Crystal & Space group & Theory & Remark & B/G & Longitudinal sound velocity [km s⁻¹] & Transverse sound velocity [km s⁻¹] & Average sound speed v_avg [km s⁻¹] & T_Debye [K] & κph,min [W m-1 K-1] \\
\hline
orthorhombic Sr₃Bi₂O & Cmcm, No. 63 & r2SCAN+rVV10 & metallic, and in good metals electrons carry most of the heat & 1.70 & 3.31 & 1.90 & 2.11 & 201 & 0.41 \\
barytocalcite barium calcium carbonate & - & r2SCAN meta-GGA & - & 2.13 & 5.28 & 2.84 & 3.17 & 398 & 1.1 \\
tetragonal Zr₆In₂C & P4/mmm, No. 123 & r2SCAN meta-GGA & metallic, and in good metals electrons carry most of the heat & 1.79 & 5.26 & 2.98 & 3.31 & 359 & 0.83 \\
tetragonal ZnAlSn & P4/nmm, No. 129 & r2SCAN meta-GGA & metallic, and in good metals electrons carry most of the heat & 4.05 & 3.83 & 1.65 & 1.87 & 206 & 0.55 \\
trigonal BiCoPtO₆ & P3̄1c, No. 163 & r2SCAN+U & - & 1.62 & 5.21 & 3.04 & 3.37 & 447 & 1.2 \\
triclinic C₆H₅NO₅S & P1̄, No. 2 & r2SCAN+rVV10 & - & 2.04 & 4.41 & 2.40 & 2.68 & 371 & 1.1 \\
tetragonal Y₄ScAs₅ & I4/m, No. 87 & r2SCAN meta-GGA & metallic, and in good metals electrons carry most of the heat & 1.45 & 5.43 & 3.25 & 3.60 & 372 & 0.80 \\
DyFeGe2 & P21/m & r2SCAN meta-GGA & metallic, and in good metals electrons carry most of the heat & 2.25 & 4.27 & 2.25 & 2.52 & 286 & 0.71 \\